- Ga2O3 (amorphous), reaction Ga-O + H2O → Ga-OH + H-O of one molecule with one Ga-O bond, representative scissile bond of 1.84 Å, attacked Ga center 4-fold coordinated by O, departing O 3-fold by Ga, angled 114° and 114° from that bond: PBE0-D3(BJ) on r2SCAN+rVV10 geometries (remark: a learned potential made the glass) calculated supercell bandgap at the Γ point prior to insertion of the molecule 4.52 eV, calculated Γ–Γ gap of the periodic cell at the reactant-complex geometry 4.51 eV
- Si4O5N2 (amorphous), reaction Si-N + HF → Si-F + H-N of one molecule with one Si-N bond, attack on the Si of an SiN4 unit at one 1.62 Å bond chosen for a low saddle point, leaving N shared by 2 Si with a bridging angle of 142°: PBE0-D3(BJ) on r2SCAN+rVV10 geometries (remark: a learned potential made the glass) calculated supercell bandgap at the Γ point prior to insertion of the molecule 5.80 eV, calculated Γ–Γ gap of the periodic cell at the reactant-complex geometry 6.18 eV
- MgSiO3 (amorphous), reaction Si-O + H2O → Si-OH + H-O of one molecule with one Si-O bond, single site picked for low TS energy, d(Si–O) = 1.6 Å, attacked Si coordination 4 O, leaving O coordination 1 Si + 3 Mg, angles to the bond at that O = 116°, 118°, 139°: PBE0-D3(BJ) on r2SCAN+rVV10 geometries (remark: a learned potential made the glass; the attacked bond doesn't fully break) calculated zone-center band gap of the transition-state supercell 6.11 eV, calculated zone-centre energy gap of the cell at the product geometry 6.09 eV
- non-crystalline SiC hydrogenated to 42 at.% H (cell formula Si40C44H60), reaction Si-Si + HCl → Si-Cl + H-Si of one molecule with one Si-Si bond, one representative bond, r = 2.39 Å, attacked atom Si (neighbors H ×1, C ×2, Si ×1), leaving atom Si (neighbors C ×2, Si ×2, angles to the bond 95°/115°/130°): r2SCAN+rVV10 (remark: the glass is a bond-switching model; the highest of 2 saddles) calculated zone-center band gap of the transition-state supercell 2.59 eV
- amorphous hydrogenated silicon carbonitride (a-SiCN:H) containing 39 at.% hydrogen (Si36N22C28H54 model), reaction Si-N + HF → Si-F + H-N of one molecule with one Si-N bond, a single 1.77 Å bond taken as typical, Si under attack has 1 Si–N and 3 Si–C bonds, leaving N bridges 3 Si with angles of 113° and 119° to the attacked bond: PBE0-D3(BJ) on r2SCAN+rVV10 geometries (remark: the glass is a bond-switching model) calculated supercell bandgap at the Γ point prior to insertion of the molecule 5.49 eV, calculated Γ–Γ gap of the periodic cell at the reactant-complex geometry 5.54 eV, calculated zone-centre energy gap of the cell at the product geometry 5.46 eV
- densified a-SiO2, reaction Si-O + H2O → Si-OH + H-O of one molecule with one Si-O bond, attack on Si bonded to 4 O, cleaving one typical 1.63 Å bond to O that bridges 2 Si at 131°: PBE0-D3(BJ) on r2SCAN+rVV10 geometries (remark: the glass is a bond-switching model) calculated supercell bandgap at the Γ point prior to insertion of the molecule 8.19 eV, calculated Γ–Γ gap of the periodic cell at the reactant-complex geometry 7.71 eV
- hydrogenated a-Si containing 10 atomic percent hydrogen (represented by H12Si108), reaction Si-H + HF → Si-F + H2 of one molecule with one Si-H bond, at one 1.5 Å bond picked for a low product, with the attacked Si bonded to 1 H and 3 Si, and the leaving H to 1 Si: PBE0-D3(BJ) on r2SCAN+rVV10 geometries (remark: a learned potential made the glass) calculated supercell bandgap at the Γ point prior to insertion of the molecule 2.33 eV, calculated Γ–Γ gap of the periodic cell at the reactant-complex geometry 2.33 eV, calculated zone-center band gap of the transition-state supercell 2.30 eV, calculated zone-centre energy gap of the cell at the product geometry 2.35 eV
- amorphous SiOCN with 11% H (modelled as Si40O40N18C10H14), reaction Si-C + H2O → Si-OH + H-C of one molecule with one Si-C bond, at one 1.88 Å bond picked as typical, with the attacked Si bonded to 2 O, 1 N and 1 C, and the leaving C to 2 H and 2 Si at angles of 106°, 106° and 129° to the bond: PBE0-D3(BJ) on r2SCAN+rVV10 geometries (remark: the glass is a bond-switching model) calculated supercell bandgap at the Γ point prior to insertion of the molecule 6.04 eV, calculated Γ–Γ gap of the periodic cell at the reactant-complex geometry 6.08 eV, calculated zone-center band gap of the transition-state supercell 6.02 eV, calculated zone-centre energy gap of the cell at the product geometry 6.07 eV
- InGaZnO4 (amorphous), reaction Zn-O + H2O → Zn-OH + H-O of one molecule with one Zn-O bond, for one 1.89 Å bond chosen as representative, with 4 O around the Zn under attack and 2 Ga plus 1 Zn around the leaving O, at 114° and 128° to the bond: PBE0-D3(BJ) on r2SCAN+rVV10 geometries (remark: a learned potential made the glass) calculated supercell bandgap at the Γ point prior to insertion of the molecule 3.34 eV, calculated Γ–Γ gap of the periodic cell at the reactant-complex geometry 3.46 eV
- phosphosilicate glass with one P to eight Si (modelled as Si32P4O74), reaction P-O + H2O → P-OH + H-O of one molecule with one P-O bond, at one 1.57 Å bond picked as typical, with the attacked P bonded to 4 O, and the leaving O to 1 P and 1 Si at an angle of 132° to the bond: r2SCAN+rVV10 (remark: the glass is a bond-switching model) calculated supercell bandgap at the Γ point prior to insertion of the molecule 5.94 eV, calculated Γ–Γ gap of the periodic cell at the reactant-complex geometry 5.24 eV, calculated zone-centre energy gap of the cell at the product geometry 5.96 eV
- amorphous SiBCN (hydrogen content 8 at.%, cell composition Si28B24N54C8H10), reaction B-N + H2O → B-OH + H-N of one molecule with one B-N bond, at one 1.44 Å bond picked for a low product, with the attacked B bonded to 2 N and 1 C, and the leaving N to 1 H and 2 B at angles of 104° and 114° to the bond: PBE0-D3(BJ) on r2SCAN+rVV10 geometries (remark: the glass is a bond-switching model; this glass's gap and easiest reactions may be those of defects) calculated supercell bandgap at the Γ point prior to insertion of the molecule 4.09 eV, calculated Γ–Γ gap of the periodic cell at the reactant-complex geometry 4.10 eV, calculated zone-center band gap of the transition-state supercell 4.17 eV, calculated zone-centre energy gap of the cell at the product geometry 4.48 eV
- Hf2Si2O5N2 (amorphous), reaction Hf-N + NH3 → Hf-NH2 + H-N of one molecule with one Hf-N bond, attack on Hf bonded to 5 O and 1 N at one representative 2 Å bond, leaving N bonded to 2 Si and 1 Hf, its other bonds at 100° and 139° to the attacked one: r2SCAN+rVV10 (remark: a learned potential made the glass; the attacked bond doesn't fully break) calculated zone-centre energy gap of the cell at the product geometry 3.57 eV
- organosilicate glass (SiCOH) with 25% of the bridging O atoms replaced by CH2 (Si32C16O48H32 supercell), reaction Si-C + H2 → Si-H + H-C of one molecule with one Si-C bond, a single 1.87 Å bond, picked for its low product energy, between the attacked Si (bound to 2 O, 2 C) and the leaving C (bound to 2 H, 2 Si, angles to the bond 107°, 111°, 116°): PBE0-D3(BJ) on r2SCAN+rVV10 geometries (remark: the glass is a bond-switching model) calculated supercell bandgap at the Γ point prior to insertion of the molecule 7.13 eV, calculated Γ–Γ gap of the periodic cell at the reactant-complex geometry 7.21 eV, calculated zone-center band gap of the transition-state supercell 6.36 eV, calculated zone-centre energy gap of the cell at the product geometry 7.31 eV
- SiO2 glass with six Si atoms per OH group (represented by Si36O75H6), reaction Si-OH + H2 → Si-H + H2O of one molecule with one Si-OH bond, reaction at Si in 4-fold O coordination, cleaving a representative 1.61 Å bond to O that links 1 H and 1 Si at an angle of 127°: PBE0-D3(BJ) on r2SCAN+rVV10 geometries (remark: the glass is a bond-switching model) calculated supercell bandgap at the Γ point prior to insertion of the molecule 8.20 eV, calculated Γ–Γ gap of the periodic cell at the reactant-complex geometry 8.25 eV, calculated zone-center band gap of the transition-state supercell 6.61 eV, calculated zone-centre energy gap of the cell at the product geometry 8.22 eV
- Zr2Al2O7 (amorphous), reaction Al-O + H2O → Al-OH + H-O of one molecule with one Al-O bond, one representative 2.08 Å bond forming angles of 91°, 94° and 109° at O, with 5 O ligands on the attacked Al and 2 Al and 2 Zr on the leaving O: PBE0-D3(BJ) on r2SCAN+rVV10 geometries (remark: a learned potential made the glass) calculated supercell bandgap at the Γ point prior to insertion of the molecule 6.20 eV, calculated Γ–Γ gap of the periodic cell at the reactant-complex geometry 6.41 eV, calculated zone-center band gap of the transition-state supercell 6.44 eV, calculated zone-centre energy gap of the cell at the product geometry 6.38 eV
- amorphous LaAlO3, reaction La-O + H2O → La-OH + H-O of one molecule with one La-O bond, at one 2.22 Å bond picked for a low transition state and for a low product, with the attacked La bonded to 6 O, and the leaving O to 3 La at angles of 118° and 127° to the bond: PBE0-D3(BJ) on r2SCAN+rVV10 geometries (remark: a learned potential made the glass) calculated supercell bandgap at the Γ point prior to insertion of the molecule 6.00 eV